{"formula": "tetragonal Ir3Pt", "sg": "P4/mmm", "case": "substitutional palladium on the platinum site, 1 out of 8", "xc": "r2SCAN+rVV10", "mean density of states in a window of roughly ±0.4 eV centred on EF [states/eV per atom]": 1.002}
{"formula": "InSnSb", "sg": "P3m1", "xc": "DFT-HSE06", "mean density of states in a window of roughly ±0.4 eV centred on EF [states/eV per atom]": 0.343}
{"formula": "Chevrel-phase KMo6S8", "case": "neutral interstitial oxygen atom, simulation box of 30 atoms", "xc": "r2SCAN+D3(BJ)", "mean density of states in a window of roughly ±0.4 eV centred on EF [states/eV per atom]": 0.473}
{"formula": "trigonal FeCo23Ni6Cu6", "sg": "P31m", "xc": "HISS", "remark": "doubtful: the run may have ended in a false, metastable or unconverged electronic or spin state", "mean density of states in a window of roughly ±0.4 eV centred on EF [states/eV per atom]": 0.245, "spin polarization P close to the Fermi level [%]": -18.61, "maximum site-projected spin moment [Bohr magnetons]": 3.354}
{"formula": "cubic YMnCo4", "sg": "F-43m", "case": "substitutional cadmium on the manganese site, 1 out of 4", "xc": "DFT-PBEsol", "mean density of states in a window of roughly ±0.4 eV centred on EF [states/eV per atom]": 1.103, "spin polarization P close to the Fermi level [%]": -61.31, "net spin magnetization integrated over the cell [Bohr magnetons]": 32.91, "maximum site-projected spin moment [Bohr magnetons]": 3.696}
{"formula": "trigonal Pd2In3", "sg": "P-3m1", "case": "substitutional iridium on the palladium site, 1 out of 12", "xc": "HISS", "mean density of states in a window of roughly ±0.4 eV centred on EF [states/eV per atom]": 0.264}
{"formula": "TaIrSi", "sg": "Pnma", "case": "Ag substituting for Ta, 25% Ag", "xc": "rSCAN", "mean density of states in a window of roughly ±0.4 eV centred on EF [states/eV per atom]": 0.513}
{"formula": "trigonal Hf2ZrC2N", "sg": "P3m1", "xc": "DFT-HSE06", "mean density of states in a window of roughly ±0.4 eV centred on EF [states/eV per atom]": 0.139}
{"formula": "orthorhombic Ti3WSi8", "sg": "C222", "case": "substitutional aluminum on the silicon site (next to 9 Si, 4 Ti and 1 W), 1 out of 16", "xc": "SOGGA", "mean density of states in a window of roughly ±0.4 eV centred on EF [states/eV per atom]": 0.318}
{"formula": "hexagonal Ti3C2Si", "sg": "P6_3/mmc", "xc": "DFT (LDA)", "mean density of states in a window of roughly ±0.4 eV centred on EF [states/eV per atom]": 0.309}
{"formula": "tetragonal CoPt6Ni5", "sg": "P4/mmm", "xc": "SOGGA", "mean density of states in a window of roughly ±0.4 eV centred on EF [states/eV per atom]": 1.427, "spin polarization P close to the Fermi level [%]": -40.43, "maximum site-projected spin moment [Bohr magnetons]": 1.953}
{"formula": "rhombohedral Hf3Ti2C2N3", "sg": "R-3m", "xc": "DFT-PBEsol", "mean density of states in a window of roughly ±0.4 eV centred on EF [states/eV per atom]": 0.293}
{"formula": "rhombohedral Sr2Rh3Pt", "sg": "R-3m", "case": "neutral rhodium-on-platinum antisite defect, simulation box of 24 atoms", "xc": "DFT-HSE06", "mean density of states in a window of roughly ±0.4 eV centred on EF [states/eV per atom]": 0.560}
{"formula": "cubic CaPtSi", "sg": "P2_13", "case": "substitutional gallium on the silicon site, 1 out of 16", "xc": "DFT-PBEsol", "mean density of states in a window of roughly ±0.4 eV centred on EF [states/eV per atom]": 0.315}
{"formula": "tetragonal YPd5Te", "sg": "P4/mmm", "case": "neutral yttrium vacancy defect, simulation box of 28 atoms", "xc": "r2SCAN+SOC", "mean density of states in a window of roughly ±0.4 eV centred on EF [states/eV per atom]": 0.367}
{"formula": "tetragonal Pt5InGe", "sg": "P4/mmm", "case": "substitutional copper on the platinum site (12-fold site), 1 out of 20", "xc": "DFT-PBEsol", "mean density of states in a window of roughly ±0.4 eV centred on EF [states/eV per atom]": 0.380}
{"formula": "trigonal Pd2Ge", "sg": "P31m", "xc": "DFT-r2SCAN", "mean density of states in a window of roughly ±0.4 eV centred on EF [states/eV per atom]": 0.224}
{"formula": "monoclinic Ta2WMo2Si3", "sg": "C2/c", "case": "substitutional hafnium on the tantalum site, 1 out of 8", "xc": "DFT-r2SCAN", "mean density of states in a window of roughly ±0.4 eV centred on EF [states/eV per atom]": 0.470}
{"formula": "trigonal Zr3S2Te4", "sg": "P3m1", "xc": "r2SCAN+D3(BJ)-ATM", "remark": "doubtful", "mean density of states in a window of roughly ±0.4 eV centred on EF [states/eV per atom]": 0.191}
{"formula": "triclinic ordered Ba2.5Sr0.5Zn3Ga", "sg": "P1", "case": "two solute atoms near each other", "xc": "DFT-HSE06", "mean density of states in a window of roughly ±0.4 eV centred on EF [states/eV per atom]": 0.686}
{"formula": "trigonal La3RhIn3Sn2", "sg": "P31m", "case": "neutral interstitial helium atom, simulation box of 27 atoms", "xc": "DFT-HSE06", "mean density of states in a window of roughly ±0.4 eV centred on EF [states/eV per atom]": 0.332}
{"formula": "monoclinic HfZr2TaSe8", "sg": "C2/m", "case": "neutral selenium vacancy defect (site 2 of 4), simulation box of 24 atoms", "xc": "rVV10", "mean density of states in a window of roughly ±0.4 eV centred on EF [states/eV per atom]": 0.522}
{"formula": "trigonal Hf6C", "sg": "P-31m", "case": "neutral hafnium vacancy defect, simulation box of 28 atoms", "xc": "DFT-r2SCAN", "mean density of states in a window of roughly ±0.4 eV centred on EF [states/eV per atom]": 0.779}
{"formula": "trigonal ordered Sn0.25Ge0.6875Si0.0625", "sg": "P3m1", "xc": "DFT-r2SCAN", "mean density of states in a window of roughly ±0.4 eV centred on EF [states/eV per atom]": 0.129}